First-principles data

HSE06 hybrid DFT run on Ca2Ir2InSn3 in Cm, (010) surface, 8.7 Å film finished: density of states within about 0.2 eV of the Fermi energy = 0.441 states/eV per atom
DFT (PBEsol) run on B2 VRu in Pm-3m finished: density of states within about 0.2 eV of the Fermi energy = 1.609 states/eV per atom, average electron speed at the Fermi level = 3.088 10⁵ m/s
optPBE-vdW run on CoNi₂Zn in P4/mmm, No. 123, (110) face, 3.6 Å thin film finished: density of states within about 0.2 eV of the Fermi energy = 0.933 states/eV per atom, near-EF spin polarization = -68.75 %, maximum local spin moment = 1.852 Bohr magnetons
MS0 run on Nb₂Co₂In in P4/mbm, No. 127, (100) face, 14.0 Å thin film finished: density of states within about 0.2 eV of the Fermi energy = 0.785 states/eV per atom
BEEF-vdW run on TiTa₆Nb₂ in P3̄m1, No. 164, (0001) face, 17.0 Å thin film finished: density of states within about 0.2 eV of the Fermi energy = 1.575 states/eV per atom
BEEF-vdW run on Ti₃Cu₂ in I4/mmm, No. 139, (110) face, 6.5 Å thin film finished: density of states within about 0.2 eV of the Fermi energy = 1.065 states/eV per atom
r2SCAN meta-GGA run on Ta₈Co in I4/mmm, No. 139, (110) face, 6.8 Å thin film finished: density of states within about 0.2 eV of the Fermi energy = 1.117 states/eV per atom
WC run on Ba₂Pt in R3̄m, No. 166, (112̄0) face, 9.0 Å thin film finished: density of states within about 0.2 eV of the Fermi energy = 0.601 states/eV per atom
DFT (PBEsol) run on YSc₅S₆ in C2/m, No. 12, (010) face, 5.5 Å thin film finished: density of states within about 0.2 eV of the Fermi energy = 0.539 states/eV per atom
DFT (PBEsol) run on ScPdAu₄, film with its surfaces parallel to the (010) planes, ca. 9 Å thick, in the ordered crystal's own setting, outermost Au sites occupied by Cu finished: density of states within about 0.2 eV of the Fermi energy = 0.524 states/eV per atom
HSE06 hybrid DFT run on ScNiAlN in P4/nmm, No. 129 finished: density of states within about 0.2 eV of the Fermi energy = 0.230 states/eV per atom
DFT (PBEsol) run on CuGeP₂, film with its surfaces parallel to the (110) planes, ~8 Å thick, indexed on the ordered crystal's axes finished: density of states within about 0.2 eV of the Fermi energy = 0.331 states/eV per atom